C6 Hf2 Nb7 [#1] | HSE03 (remark: doubtful: it includes the strain energy of another functional's geometry) | energy of mixing ΔE_mix (reference states: Hf3C2 and Nb3C2, both in space group R-3m): -20.17 meV atom⁻¹